First-principles data

Calculations on Li2MgTl (Fm-3m, No. 225) with RPBE + Boltzmann transport with electron-phonon scattering (remark: the same calculation in r2SCAN missed its lab check) yield an electron-phonon resistivity ρ_e-ph at T = 295 K of 12.9 micro-ohm cm and an electron mean free path λ at 295 K, from the ρλ product and the phonon-limited resistivity of 8.97 nm.
Calculations on CsCl-type LiAg (Pm-3m) with r2SCAN + SOC + Boltzmann transport (remark: the same calculation in r2SCAN missed its lab check) yield an electron-phonon resistivity ρ_e-ph at T = 295 K of 7.74 micro-ohm cm, an electron-phonon resistivity ρ_e-ph at T = 373 K of 9.94 micro-ohm cm and an electron-phonon resistivity ρ_e-ph at T = 673 K of 18.2 micro-ohm cm.
With r2SCAN + SOC + Boltzmann transport, we obtain for Hf2Si (I4/mcm, No. 140) (remark: the same calculation in r2SCAN missed its lab check) a phonon-limited electrical resistivity along a at 295 K of 34.1 micro-ohm cm, a c-axis phonon-limited resistivity at 295 K of 14.3 micro-ohm cm and a ρ_ph,avg at 295 K (average over directions) of 23.3 micro-ohm cm.
Calculations on orthorhombic PdSi (c > a > b) with r2SCAN + Boltzmann transport with electron-phonon scattering (remark: this method missed its lab check) yield a phonon-limited electrical resistivity along a at 295 K of 12.2 micro-ohm cm, a ρ_ph along the b axis at 295 K of 17.1 micro-ohm cm, a c-axis phonon-limited resistivity at 295 K of 16.2 micro-ohm cm, a phonon-limited electrical resistivity at 295 K from the direction-averaged conductivity of 14.9 micro-ohm cm and an electron mean free path λ at 295 K, from the ρλ product and the phonon-limited resistivity of 9.32 nm.
With RPBE + Boltzmann transport with electron-phonon scattering, we obtain for antifluorite Rh2As (remark: the same calculation in r2SCAN missed its lab check) an electron-phonon resistivity ρ_e-ph at T = 295 K of 5.02 micro-ohm cm and an electron mean free path λ at 295 K, from the ρλ product and the phonon-limited resistivity of 21.1 nm.
Calculations on η2-CuAl (setting with b shortest and a longest) with r2SCAN + Boltzmann transport with electron-phonon scattering (remark: this method missed its lab check) yield a phonon-limited electrical resistivity at 295 K from the direction-averaged conductivity of 4.69 micro-ohm cm and an electron mean free path λ at 295 K, from the ρλ product and the phonon-limited resistivity of 26.1 nm.
Calculations on PdCd (P4/mmm, No. 123) with r2SCAN + Boltzmann transport (remark: this method missed its lab check) yield a phonon-limited electrical resistivity along a at 295 K of 4.31 micro-ohm cm, a c-axis phonon-limited resistivity at 295 K of 2.21 micro-ohm cm and a ρ_ph,avg at 295 K (average over directions) of 3.27 micro-ohm cm.
With r2SCAN + Boltzmann transport with electron-phonon scattering, we obtain for Zr2Zn (I4/mmm, No. 139) (remark: this method missed its lab check; the lattice has imaginary phonons at 295 K in one or more functionals) a phonon-limited electrical resistivity along a at 295 K of 49.3 micro-ohm cm, a c-axis phonon-limited resistivity at 295 K of 79.1 micro-ohm cm, a phonon-limited electrical resistivity at 295 K from the direction-averaged conductivity of 56.4 micro-ohm cm and an electron mean free path λ at 295 K, from the ρλ product and the phonon-limited resistivity of 2.09 nm.
With r2SCAN + SOC + Boltzmann transport, we obtain for hexagonal WC (P-6m2) (remark: the same calculation in r2SCAN missed its lab check) a phonon-limited electrical resistivity along a at 295 K of 15.7 micro-ohm cm, a c-axis phonon-limited resistivity at 295 K of 14.2 micro-ohm cm and a ρ_ph,avg at 295 K (average over directions) of 15.2 micro-ohm cm.
Calculations on hexagonal Ni3N with r2SCAN + Boltzmann transport with electron-phonon scattering (remark: this method missed its lab check) yield a phonon-limited electrical resistivity along a at 295 K of 42.5 micro-ohm cm, a c-axis phonon-limited resistivity at 295 K of 16.7 micro-ohm cm, a phonon-limited electrical resistivity at 295 K from the direction-averaged conductivity of 28.1 micro-ohm cm and an electron mean free path λ at 295 K, from the ρλ product and the phonon-limited resistivity of 5.01 nm.
Calculations on LaOs2Si2 (I4/mmm, No. 139) with r2SCAN + SOC + Boltzmann transport (remark: the same calculation in r2SCAN missed its lab check) yield a phonon-limited electrical resistivity along a at 295 K of 30.0 micro-ohm cm, a c-axis phonon-limited resistivity at 295 K of 13.2 micro-ohm cm and a ρ_ph,avg at 295 K (average over directions) of 21.1 micro-ohm cm.
With RPBE + Boltzmann transport with electron-phonon scattering, we obtain for AlB2-type BaGa2 (P6/mmm, No. 191) (remark: the same calculation in r2SCAN missed its lab check) a phonon-limited electrical resistivity along a at 295 K of 75.5 micro-ohm cm, a c-axis phonon-limited resistivity at 295 K of 237 micro-ohm cm, a phonon-limited electrical resistivity at 295 K from the direction-averaged conductivity of 97.7 micro-ohm cm and an electron mean free path λ at 295 K, from the ρλ product and the phonon-limited resistivity of 2.85 nm.
With RPBE + Boltzmann transport with electron-phonon scattering, we obtain for CaC2-type YC2 (remark: the same calculation in r2SCAN missed its lab check) a phonon-limited electrical resistivity along a at 295 K of 21.7 micro-ohm cm, a c-axis phonon-limited resistivity at 295 K of 11.6 micro-ohm cm, a phonon-limited electrical resistivity at 295 K from the direction-averaged conductivity of 16.8 micro-ohm cm and an electron mean free path λ at 295 K, from the ρλ product and the phonon-limited resistivity of 6.25 nm.
Calculations on Zr2Al (I4/mcm, No. 140) with r2SCAN + SOC + Boltzmann transport (remark: the same calculation in r2SCAN missed its lab check; the mean free path is too short for Boltzmann transport to be reliable) yield a phonon-limited electrical resistivity along a at 295 K of 52.6 micro-ohm cm, a c-axis phonon-limited resistivity at 295 K of 31.9 micro-ohm cm and a ρ_ph,avg at 295 K (average over directions) of 43.3 micro-ohm cm.
With RPBE + Boltzmann transport, we obtain for NiAs-type PtPb (remark: the same calculation in r2SCAN missed its lab check) a phonon-limited electrical resistivity along a at 295 K of 18.0 micro-ohm cm, a c-axis phonon-limited resistivity at 295 K of 34.3 micro-ohm cm and a ρ_ph,avg at 295 K (average over directions) of 21.4 micro-ohm cm.
Calculations on α′-Ag3In (Pm-3m, No. 221) with RPBE + Boltzmann transport with electron-phonon scattering (remark: the same calculation in r2SCAN missed its lab check) yield an electron-phonon resistivity ρ_e-ph at T = 295 K of 6.88 micro-ohm cm and an electron mean free path λ at 295 K, from the ρλ product and the phonon-limited resistivity of 13.8 nm.
Calculations on MoPt (Pmma, No. 51) (c > a > b) with PBEsol + Boltzmann transport with electron-phonon scattering (remark: the same calculation in r2SCAN missed its lab check) yield a phonon-limited electrical resistivity along a at 295 K of 17.8 micro-ohm cm, a ρ_ph along the b axis at 295 K of 16.1 micro-ohm cm, a c-axis phonon-limited resistivity at 295 K of 35.9 micro-ohm cm, a phonon-limited electrical resistivity at 295 K from the direction-averaged conductivity of 20.5 micro-ohm cm and an electron mean free path λ at 295 K, from the ρλ product and the phonon-limited resistivity of 4.46 nm.
Calculations on CrB-type TaB (c < a < b setting) with r2SCAN + Boltzmann transport with electron-phonon scattering (remark: this method missed its lab check) yield a phonon-limited electrical resistivity along a at 295 K of 11.6 micro-ohm cm, a ρ_ph along the b axis at 295 K of 8.05 micro-ohm cm, a c-axis phonon-limited resistivity at 295 K of 7.72 micro-ohm cm, a phonon-limited electrical resistivity at 295 K from the direction-averaged conductivity of 8.82 micro-ohm cm and an electron mean free path λ at 295 K, from the ρλ product and the phonon-limited resistivity of 16.5 nm.
Calculations on LiAg2Al (Fm-3m, No. 225) with PBEsol + Boltzmann transport with electron-phonon scattering (remark: the same calculation in r2SCAN missed its lab check) yield an electron-phonon resistivity ρ_e-ph at T = 295 K of 4.60 micro-ohm cm and an electron mean free path λ at 295 K, from the ρλ product and the phonon-limited resistivity of 18.8 nm.
With r2SCAN + Boltzmann transport with electron-phonon scattering, we obtain for cubic NbC (remark: this method missed its lab check) an electron-phonon resistivity ρ_e-ph at T = 295 K of 24.5 micro-ohm cm and an electron mean free path λ at 295 K, from the ρλ product and the phonon-limited resistivity of 2.93 nm.
Calculations on Rh (Fm-3m) with r2SCAN + Boltzmann transport yield an electron-phonon resistivity ρ_e-ph at T = 295 K of 4.50 micro-ohm cm, an electron-phonon resistivity ρ_e-ph at T = 373 K of 5.83 micro-ohm cm and an electron-phonon resistivity ρ_e-ph at T = 673 K of 10.9 micro-ohm cm.
Calculations on L12 ScIr3 (Pm-3m) with r2SCAN + Boltzmann transport with electron-phonon scattering (remark: this method missed its lab check) yield an electron-phonon resistivity ρ_e-ph at T = 295 K of 21.3 micro-ohm cm and an electron mean free path λ at 295 K, from the ρλ product and the phonon-limited resistivity of 2.94 nm.
With r2SCAN + SOC + Boltzmann transport, we obtain for half-Heusler MgPtSb (F-43m) (remark: the same calculation in r2SCAN missed its lab check) an electron-phonon resistivity ρ_e-ph at T = 295 K of 12.0 micro-ohm cm, an electron-phonon resistivity ρ_e-ph at T = 373 K of 15.4 micro-ohm cm and an electron-phonon resistivity ρ_e-ph at T = 673 K of 28.2 micro-ohm cm.
With PBEsol + Boltzmann transport with electron-phonon scattering, we obtain for half-Heusler MgNiSb (remark: the same calculation in r2SCAN missed its lab check) an electron-phonon resistivity ρ_e-ph at T = 295 K of 7.95 micro-ohm cm and an electron mean free path λ at 295 K, from the ρλ product and the phonon-limited resistivity of 13.0 nm.
With r2SCAN + Boltzmann transport, we obtain for AlB2-type VB2 (P6/mmm) (remark: this method missed its lab check) a phonon-limited electrical resistivity along a at 295 K of 8.99 micro-ohm cm, a c-axis phonon-limited resistivity at 295 K of 6.29 micro-ohm cm and a ρ_ph,avg at 295 K (average over directions) of 7.86 micro-ohm cm.
With RPBE + Boltzmann transport, we obtain for LiRhAl2 (Fm-3m, No. 225) (remark: the same calculation in r2SCAN missed its lab check) an electron-phonon resistivity ρ_e-ph at T = 295 K of 9.25 micro-ohm cm, an electron-phonon resistivity ρ_e-ph at T = 373 K of 12.0 micro-ohm cm and an electron-phonon resistivity ρ_e-ph at T = 673 K of 22.4 micro-ohm cm.
With RPBE + Boltzmann transport with electron-phonon scattering, we obtain for LiGa (Fd-3m) (remark: the same calculation in r2SCAN missed its lab check) an electron-phonon resistivity ρ_e-ph at T = 295 K of 34.7 micro-ohm cm and an electron mean free path λ at 295 K, from the ρλ product and the phonon-limited resistivity of 9.59 nm.
With r2SCAN + Boltzmann transport with electron-phonon scattering, we obtain for K (Cmcm, No. 63) (lattice parameters a < b < c) (remark: in the main functional it relaxed into a higher symmetry) a phonon-limited electrical resistivity along a at 295 K of 3.19 micro-ohm cm, a ρ_ph along the b axis at 295 K of 3.19 micro-ohm cm, a c-axis phonon-limited resistivity at 295 K of 3.22 micro-ohm cm, a phonon-limited electrical resistivity at 295 K from the direction-averaged conductivity of 3.20 micro-ohm cm and an electron mean free path λ at 295 K, from the ρλ product and the phonon-limited resistivity of 71.8 nm.
Calculations on β-PdZn (P4/mmm, No. 123) with PBEsol + Boltzmann transport with electron-phonon scattering (remark: the same calculation in r2SCAN missed its lab check) yield a phonon-limited electrical resistivity along a at 295 K of 4.66 micro-ohm cm, a c-axis phonon-limited resistivity at 295 K of 2.47 micro-ohm cm, a phonon-limited electrical resistivity at 295 K from the direction-averaged conductivity of 3.60 micro-ohm cm and an electron mean free path λ at 295 K, from the ρλ product and the phonon-limited resistivity of 30.6 nm.
Calculations on AuCu3-type YPd3 with RPBE + Boltzmann transport with electron-phonon scattering (remark: the same calculation in r2SCAN missed its lab check) yield an electron-phonon resistivity ρ_e-ph at T = 295 K of 7.97 micro-ohm cm and an electron mean free path λ at 295 K, from the ρλ product and the phonon-limited resistivity of 21.0 nm.
Calculations on D022 VNi3 with r2SCAN + Boltzmann transport (remark: this method missed its lab check) yield a phonon-limited electrical resistivity along a at 295 K of 13.7 micro-ohm cm, a c-axis phonon-limited resistivity at 295 K of 12.7 micro-ohm cm and a ρ_ph,avg at 295 K (average over directions) of 13.3 micro-ohm cm.
With PBEsol + Boltzmann transport, we obtain for Ti2AlC MAX phase (remark: the same calculation in r2SCAN missed its lab check) a phonon-limited electrical resistivity along a at 295 K of 8.21 micro-ohm cm, a c-axis phonon-limited resistivity at 295 K of 33.3 micro-ohm cm and a ρ_ph,avg at 295 K (average over directions) of 11.0 micro-ohm cm.